RuIr3 (No. 221) | r2SCAN meta-GGA | plasma frequency: 10.01 eV | rms Fermi velocity: 7.90 ×10⁵ m/s | resistivity times mean free path: 4.06 ×10⁻¹⁶ Ω m²
Ti2Ru5AlB2 (P4/mbm) | r2SCAN meta-GGA | plasma frequency: 3.63 eV | rms Fermi velocity: 3.44 ×10⁵ m/s | resistivity times mean free path: 14.9 ×10⁻¹⁶ Ω m² | lowest plasma frequency: 2.48 eV | highest plasma frequency: 5.22 eV | resistivity times mean free path along best axis: 8.48 ×10⁻¹⁶ Ω m²